1. Al(acac)(CH3)* → Al(CH3)* + acac* on Rh(100), acac: acetylacetonate: harmonic transition-state theory on optB88-vdW//rev-vdW-DF2 (remark: the same calculation in rev-vdW-DF2 missed its lab check on barriers) log10 k_fwd (s⁻¹) at 200 °C 1.2, log10 k_fwd (s⁻¹) at 300 °C 3.4, log10 k_fwd (s⁻¹) at 400 °C 4.9, log10 of the reverse reaction rate per site in s⁻¹ at unit coverages and 300 °C 8.1
2. the reaction CHCHCCO* → CHCHC* + CO* on Ir(100): harmonic transition-state theory on r2SCAN+rVV10//rev-vdW-DF2 (remark: the same calculation in rev-vdW-DF2 missed its lab check on barriers) log10 k_fwd (s⁻¹) at 200 °C 9.2, log10 k_fwd (s⁻¹) at 300 °C 10.0, log10 k_fwd (s⁻¹) at 400 °C 10.5, log10 of the reverse reaction rate per site in s⁻¹ at unit coverages and 300 °C 2.4
3. the reaction MoO2Br2* → MoOBr2* + O* on Mo(110) precovered with 3.6 C2H5 per nm², 1.12 nm² cell: harmonic transition-state theory on optB88-vdW//rev-vdW-DF2 (remark: the same calculation in rev-vdW-DF2 missed its lab check on clean surfaces' barriers; the layer rearranges into a higher form than its reference, and a lower one may exist; may be too fast, as any rise to the separated fragments isn't counted) log10 k_fwd (s⁻¹) at 200 °C 11.4, log10 k_fwd (s⁻¹) at 300 °C 11.5, log10 k_fwd (s⁻¹) at 400 °C 11.7, decadic logarithm of the reactive sticking coefficient at 300 °C in the absence of blocking by the layer 0.0
4. the reaction H2* → 2 H* on Al/Ni-terminated NiAl(110) precovered with 14.9 H per nm², 0.94 nm² cell: harmonic transition-state theory on optB88-vdW//rev-vdW-DF2 (remark: the same calculation in rev-vdW-DF2 missed its lab check on clean surfaces' barriers; DFT didn't follow the whole path) log10 k_fwd (s⁻¹) at 200 °C 5.6, log10 k_fwd (s⁻¹) at 300 °C 6.4, log10 k_fwd (s⁻¹) at 400 °C 7.0, decadic logarithm of the reactive sticking coefficient at 300 °C in the absence of blocking by the layer -4.5
5. reaction Cu(hfac)(cod)* → Cu(cod)* + hfac* on Al-terminated θ-CuAl2(001) precovered with 3.8 C2H5 per nm², 1.83 nm² cell, cod: 1,5-cyclooctadiene, hfac: hexafluoroacetylacetonate: harmonic transition-state theory on RPBE//rev-vdW-DF2 (remark: the layer rearranges into a higher form than its reference, and a lower one may exist; an adsorbed state may be short-lived; it may split as it lands; may be too fast, as any rise to the separated fragments isn't counted; the reactant is unbound in this method, so this means little) log10 k_fwd (s⁻¹) at 200 °C 12.9, log10 k_fwd (s⁻¹) at 300 °C 12.9, log10 k_fwd (s⁻¹) at 400 °C 12.9
6. reaction Ti(N(CH3)2)2Cl2* → Ti(N(CH3)2)Cl2* + N(CH3)2* on Si-terminated C54-TiSi2(111) precovered with 8.8 Cl per nm², 1.36 nm² cell: harmonic transition-state theory on RPBE//rev-vdW-DF2 (remark: the surface itself rearranges; the layer rearranges into a lower form than its reference; counts from the reactant's rearranged layer; the top may be too high, as its layer is in a higher form than the reactant's; the search may have missed a lower arrangement of the layer; may include a further rebuilding of the surface; DFT didn't follow the whole path; may be too fast, as any rise to the separated fragments isn't counted; the reactant is unbound in this method, so this means little) log10 k_fwd (s⁻¹) at 200 °C -61.7, log10 k_fwd (s⁻¹) at 300 °C -49.5, log10 k_fwd (s⁻¹) at 400 °C -41.0
7. *AlCl2 → *AlCl + *Cl on the Al/Ru-terminated RuAl(110) facet: harmonic transition-state theory on RPBE//rev-vdW-DF2 log10 k_fwd (s⁻¹) at 200 °C 10.6, log10 k_fwd (s⁻¹) at 300 °C 10.9, log10 k_fwd (s⁻¹) at 400 °C 11.1, log10 of the reverse reaction rate per site in s⁻¹ at unit coverages and 300 °C 10.6
8. reaction Si3H8* → SiH3SiH2* + SiH3* on Si-terminated CoSi2(111) precovered with 2.7 Me-amd per nm², 1.49 nm² cell, Me-amd: N,N'-dimethylacetamidinate: harmonic transition-state theory on rev-vdW-DF2 (remark: this method missed its lab check on clean surfaces' barriers; the layer has a lower arrangement that the search missed; the barrier may be too high, as the path starts above the reactants' lowest state; the layer rearranges into a higher form than its reference, and a lower one may exist) log10 k_fwd (s⁻¹) at 200 °C -0.8, log10 k_fwd (s⁻¹) at 300 °C 1.3, log10 k_fwd (s⁻¹) at 400 °C 2.9, decadic logarithm of the reactive sticking coefficient at 300 °C in the absence of blocking by the layer -11.4
9. cyclo[CH(SiCl)CHCHCHCH]* dissociation to cyclo[CH(Si)CHCHCHCH]* + Cl* over the Sc/Si-terminated (010) surface of ScSi (indexed with c < a < b): harmonic transition-state theory on r2SCAN+rVV10//rev-vdW-DF2 (remark: the same calculation in rev-vdW-DF2 missed its lab check on barriers) log10 k_fwd (s⁻¹) at 200 °C 12.1, log10 k_fwd (s⁻¹) at 300 °C 12.2, log10 k_fwd (s⁻¹) at 400 °C 12.2, log10 of the reverse reaction rate per site in s⁻¹ at unit coverages and 300 °C -5.1
10. reaction H2O* + O* → 2 OH* on Ru(10-15) precovered with 8.9 O per nm², 1.35 nm² cell: harmonic transition-state theory on rev-vdW-DF2 (remark: this method missed its lab check on clean surfaces' barriers; the layer rearranges into a higher form than its reference, and a lower one may exist; the search may have missed a lower arrangement of the layer) common logarithm of the rate constant of the forward reaction in s⁻¹ per site, at 200 °C and unit coverages 10.2, common logarithm of the rate constant of the forward reaction in s⁻¹ per site, at 300 °C and unit coverages 10.6, common logarithm of the rate constant of the forward reaction in s⁻¹ per site, at 400 °C and unit coverages 10.9, log10 of the reverse reaction rate per site in s⁻¹ at unit coverages and 300 °C 9.2
11. reaction Al(dmap)Cl2* → Al(dmap)Cl* + Cl* on Al/Cu-terminated η2-CuAl(001) (axes b < c < a), dmap: 1-dimethylamino-2-propoxide: harmonic transition-state theory on optB88-vdW//rev-vdW-DF2 (remark: the same calculation in rev-vdW-DF2 missed its lab check on barriers) log10 k_fwd (s⁻¹) at 200 °C 11.0, log10 k_fwd (s⁻¹) at 300 °C 11.2, log10 k_fwd (s⁻¹) at 400 °C 11.4, log10 of the reverse reaction rate per site in s⁻¹ at unit coverages and 300 °C 8.1, log10 of the reaction probability per gas-surface collision at 300 °C 0.0
12. decomposition of adsorbed Ni(CH3NC(CH3)NCH2) to an adsorbed Ni atom and adsorbed CH3NC(CH3)NCH2 on the Al-terminated (10-11) surface of Ni2Al3: harmonic transition-state theory on rev-vdW-DF2 (remark: this method missed its lab check on barriers; the saddle has no imaginary mode on a rigid slab) log10 k_fwd (s⁻¹) at 200 °C 5.4, log10 k_fwd (s⁻¹) at 300 °C 6.6, log10 k_fwd (s⁻¹) at 400 °C 7.5
13. reaction Al(EtCp)Cl2* → Al(EtCp)Cl* + Cl* on Al/Co-terminated CoAl(110): harmonic transition-state theory on r2SCAN+rVV10//rev-vdW-DF2 (remark: the same calculation in rev-vdW-DF2 missed its lab check on barriers; an adsorbate's ring lies on the surface, and has nearly left its metal; the slab's lower magnetic state isn't used) log10 k_fwd (s⁻¹) at 200 °C 11.6, log10 k_fwd (s⁻¹) at 300 °C 11.8, log10 k_fwd (s⁻¹) at 400 °C 11.9, log10 of the reverse reaction rate per site in s⁻¹ at unit coverages and 300 °C 9.8
14. reaction Ti(N(CH3)2)2Cl2* → Ti(CH3NCH2)(N(CH3)2)Cl2* + H* on Al-terminated Al3Ti(110) precovered with 2.9 N(CH3)2 per nm², 1.4 nm² cell: harmonic transition-state theory on r2SCAN+rVV10//rev-vdW-DF2 (remark: the same calculation in rev-vdW-DF2 missed its lab check on clean surfaces' barriers; the layer rearranges into a higher form than its reference, and a lower one may exist; may include the slab's own magnetism; the program warned about an electronic state; may be too fast, as any rise to the separated fragments isn't counted) log10 k_fwd (s⁻¹) at 200 °C -0.5, log10 k_fwd (s⁻¹) at 300 °C 1.9, log10 k_fwd (s⁻¹) at 400 °C 3.6
15. SiH2OH(ads) → SiH2(ads) + OH(ads) on Mo5Si3(110) with Si termination: harmonic transition-state theory on RPBE//rev-vdW-DF2 log10 k_fwd (s⁻¹) at 200 °C 3.5, log10 k_fwd (s⁻¹) at 300 °C 5.1, log10 k_fwd (s⁻¹) at 400 °C 6.3, log10 of the reverse reaction rate per site in s⁻¹ at unit coverages and 300 °C 9.3
16. reaction SiH3N(CH3)2* → N(CH3)2* + SiH3* on Ni-terminated δ-Ni2Si(100) (axes b < a < c) precovered with 5.7 CO per nm², 1.05 nm² cell: harmonic transition-state theory on r2SCAN+rVV10//rev-vdW-DF2 (remark: the same calculation in rev-vdW-DF2 missed its lab check on clean surfaces' barriers; the layer rearranges into a higher form than its reference, and a lower one may exist; an adsorbed state may be short-lived; it may split as it lands; only an estimate, as no saddle converged; may be too fast, as any rise to the separated fragments isn't counted) log10 k_fwd (s⁻¹) at 200 °C 3.0, log10 k_fwd (s⁻¹) at 300 °C 4.6, log10 k_fwd (s⁻¹) at 400 °C 5.7
17. cleavage of AlCl3* into AlCl2* and Cl* on RhAl(110) with Al/Rh termination and 5.9 preadsorbed Cl per nm², 1.01 nm² cell: harmonic transition-state theory on r2SCAN+rVV10//rev-vdW-DF2 (remark: the same calculation in rev-vdW-DF2 missed its lab check on clean surfaces' barriers; an adsorbed state may be short-lived; the saddle has no imaginary mode on a rigid slab; the layer rearranges into a higher form than its reference, and a lower one may exist; may be too fast, as any rise to the separated fragments isn't counted) log10 k_fwd (s⁻¹) at 200 °C 6.9, log10 k_fwd (s⁻¹) at 300 °C 7.9, log10 k_fwd (s⁻¹) at 400 °C 8.7